Computed values

When a (110) slab of Rb₂MnCu₂Te₄ (about 8 Å thick (on the ordered crystal's own axes)) is calculated with DFT (PBEsol) (remark: doubtful), the work function Φ is 4.2 eV.
When the (100) surface of BaMgPtGe2 in I-4m2 (4.4 Å film) is calculated with DFT-LDA, the work function Φ is 2.9 eV.
We ran HLE17 on the (010) surface of Ba2SrAg in Pnma (11.1 Å film) and found that its work function Φ is 2.4 eV.
When Mg₃RhPt₂In₃ (101̄0) in P6̄2m, No. 189 (13.3 Å film) is calculated with DFT (r2SCAN), the work function Φ is 4.1 eV.
We ran DFT (PBEsol) on LuAg₄ (100) in I4/m, No. 87 (9.9 Å film) and found that its work function Φ is 4.2 eV.
When Mn₈N (111) in Fm3̄m, No. 225 (4.1 Å film) is calculated with DFT (PBEsol) (remark: doubtful), the work function Φ is 5.2 eV.
When the (100) surface of Ta2Si in Pnma (6.7 Å film) is calculated with DFT (PBEsol), the work function Φ is 3.8 eV.
We ran DFT (PBEsol) on a (001) slab of YFe₄Sn₆ (about 9 Å thick (on the ordered crystal's own axes), with Pb for the outermost Sn) and found that its work function Φ is 4.1 eV.
When Ti₂Al (101̄0) in P6̄2m, No. 189 (8.7 Å film) is calculated with DFT-LDA, the work function Φ is 3.4 eV.
We ran hybrid DFT (HSE06) on Ca₃Ni₂Ga₃ (010) in C2/m, No. 12 (4.1 Å film) and found that its work function Φ is 2.4 eV.
When a (010) slab of FeCo₂B (about 10 Å thick, with Ni for the outermost Co) is calculated with DFT (PBEsol), the work function Φ is 4.6 eV.
When MnCo (100) in Pmma, No. 51 (11.6 Å film) is calculated with DFT (PBEsol), the work function Φ is 5.4 eV.
When a (110) slab of Ti₃Fe₂Pd (about 8 Å thick (on the ordered crystal's own axes), with Ru for the outermost Fe) is calculated with DFT (r2SCAN), the work function Φ is 4.5 eV.
We ran DFT (r2SCAN) on the (100) surface of Mn2Ga5 in P4/mbm (13.0 Å film) and found that its work function Φ is 4.2 eV.
We ran r2SCAN+SOC on Mg₄Ir₂GeSi (112̄0) in P6̄m2, No. 187 (10.5 Å film) and found that its work function Φ is 4.3 eV.
We ran N12 on ordered InP₀.₅Sb₀.₅ (110) in Amm2, No. 38 (3.6 Å film) and found that its work function Φ is 4.2 eV.